Calculated properties

Compound & Symmetry & System & Functional & Work function Φ [eV] \\
\hline
trigonal HfTe2 & P-3m1, no. 164 & free-standing 2D crystal, thickness of 3 layers & DFT-PBEsol & 4.87 \\